Calculated properties

the B2NP (11-20) surface (P3m1) (film thickness 4.3 Å) was studied in PBE, where its CBM depth below vacuum equals 5.2 eV.

Within PET-OMat-S (machine-learned potential), Hf at the Y position in YAuCu4 (F-43m) (1-in-4 replacement) is found to have a substitution energy E_sub of 0.4 eV.

Within r²SCAN+D4, a neutral Cl monovacancy (site 6 of 7) in Ba4ICl7 (Pm) (24-atom host supercell) is found to have a net spin magnetisation per cell of 1 Bohr magnetons and a maximum local spin moment of 0.041 Bohr magnetons.

Within PBEsol, WMoN2 (P63/mmc) is found to have a density of states within about 0.4 eV of the Fermi energy of 0.410 states/eV per atom.

Within PET-MAD-S 1.6 (machine-learned potential), Pd2SiGe (Pmc21) is found to have an atomic volume of 15 A^3/atom.

CoNiCu2 (Pmmm) was studied in PBEsol (remark: without LO-TO splitting), where its highest Γ-point phonon frequency equals 287 cm⁻¹.

Ga2AlAs3 (P63mc) was studied in r²SCAN, where its length of lattice vector a equals 3.997 Å and its c equals 19.77 Å.

Mg4ZnO5 (C2/m) was studied in MACE-MPA-0+D3(BJ) (machine-learned potential), where its ΔH_f equals -2.7 eV/atom.

Within HSE06@PBE, a freestanding sheet of beta-GaTe (number of layers: 3) is found to have a CBM depth below vacuum of 4.0 eV.

Within WC, a neutral Si vacancy (site 2 of 5) in 15R-SiC (R3m) (70-atom cell) is found to have a net spin magnetisation per cell of 2 Bohr magnetons and a maximum local spin moment of 0.590 Bohr magnetons.

Mg3CdO4 (Pm-3m) was studied in r²SCAN, where its calculated energy band gap equals 1.8 eV.

The (110) surface of LiBi (P4/mmm) (9.4 Å film) was studied in AM05, where its density of states within about 0.2 eV of the Fermi energy equals 0.519 states/eV per atom.